First-principles data

Crystal & Space group & System & Theory & Remark & Result \\
\hline
RbSmC$_2$O$_6$ (0 0 1) surface & No. 15 & 10.0 Å thick & DFT-PBEsol & - & surface energy 0.3 J/m2 \\
MnFe$_4$Ge$_3$ & No. 229 & - & DFT-PBEsol & - & highest zone-centre vibration of the computed cell 315.6 cm⁻¹; Poisson's ratio (Hill average) 0.283; longitudinal speed of sound in a polycrystal 6.529 km/s; transverse speed of sound in a polycrystal 3.591 km/s; elastic Debye temperature 531.9 K \\
MgYRh (10$\bar{1}$0) surface & No. 189 & 12.5 Å thick & DFT-PBEsol & - & density of states within about 0.2 eV of the Fermi level 0.452 states/eV per atom \\
Ta$_8$W (1 0 0) surface & No. 139 & 14.7 Å thick & DFT-HSE06 & - & calculated band gap 0.0 eV \\
Ag$_2$HgGeSe$_2$Te$_2$ & No. 5 & Ga at the Hg position (Ga$_{Hg}$), 1 in every 4 substituted & DFT-r2SCAN & - & lattice constant a 13.76 Å; lattice constant b 6.131 Å; lattice constant c 6.098 Å; mean distance from the doped site to its 4 nearest neighbours 2.599 Å; change in volume per atom -0.273 % \\
In$_7$NAs$_6$ & No. 160 & neutral In vacancy (V$_{In}$) (site 1 of 7), periodic cell with 42 atoms & DFT-PBEsol & doubtful: it relaxed to a cell whose proportions differ from the given one's by over 8% & net spin moment of the cell 1.04 μB; largest spin moment on one atom 0.777 μB \\
NbRu$_4$CuAl$_4$ & No. 38 & neutral Al vacancy (V$_{Al}$) (next to 2 Cu and 6 Ru), periodic cell with 40 atoms & DFT-PBEsol & - & density of states within about 0.4 eV of the Fermi level 0.350 states/eV per atom \\
ordered Mg$_{0.2}$Cd$_{0.8}$S & No. 82 & Te at the S position (Te$_{S}$) (next to 3 Cd and 1 Mg), 5% Te-doped & DFT-r2SCAN & - & calculated widest gap near the Fermi level 1.854 eV; calculated gap between filled and empty levels 1.854 eV \\